| formula | symmetry | functional | result | lab value |
|---|---|---|---|---|
| AcGaO<sub>3</sub> | #167 | r²SCAN | mass per unit volume 9.30 g/cm3; cohesive energy (E<sub>coh</sub>) 5.94 eV per atom | - |
| RhTe2 | Fm-3m | r²SCAN | mass per unit volume 8.28 g/cm3; E<sub>compound</sub> − E<sub>competing</sub> phases 353 meV atom⁻¹; cohesive energy (E<sub>coh</sub>) 3.44 eV per atom; N(E<sub>F</sub>) 0.36 per eV per atom | RhTe2 (pyrite, Pa-3): density = 8.84 g/cm³ (polycrystal) |
| Rh<sub>2</sub>LaSi<sub>2</sub> | #139 | r²SCAN | mass per unit volume 7.55 g/cm3; E<sub>compound</sub> − E<sub>competing</sub> phases -61 meV atom⁻¹; cohesive energy (E<sub>coh</sub>) 5.96 eV per atom; N(E<sub>F</sub>) 0.50 per eV per atom | - |
| Ir<sub>2</sub>Hf<sub>2</sub>GeSe | #115 | r2SCAN+rVV10 | mass per unit volume 13.04 g/cm3; E<sub>compound</sub> − E<sub>competing</sub> phases 217 meV atom⁻¹; cohesive energy (E<sub>coh</sub>) 6.74 eV per atom; N(E<sub>F</sub>) 0.05 per eV per atom | - |
| ZrTiTlC | P-3m1 | r²SCAN | mass per unit volume 8.71 g/cm3; cohesive energy (E<sub>coh</sub>) 5.70 eV per atom; N(E<sub>F</sub>) 0.286 per eV per atom | - |
| InAsTe<sub>2</sub> | #166 | r2SCAN+rVV10 | mass per unit volume 6.57 g/cm3; E<sub>compound</sub> − E<sub>competing</sub> phases 162 meV atom⁻¹; cohesive energy (E<sub>coh</sub>) 2.78 eV per atom; N(E<sub>F</sub>) 0.12 per eV per atom | - |
| AuTi<sub>2</sub>B<sub>3</sub> | #164 | r²SCAN | mass per unit volume 8.35 g/cm3; cohesive energy (E<sub>coh</sub>) 6.13 eV per atom; N(E<sub>F</sub>) 0.274 per eV per atom | - |
| ordered Zr<sub>0.5</sub>Ti<sub>0.5</sub>Cl<sub>2</sub> | #187 | r2SCAN+D4 | mass per unit volume 3.70 g/cm3; E<sub>compound</sub> − E<sub>competing</sub> phases 5 meV atom⁻¹ | - |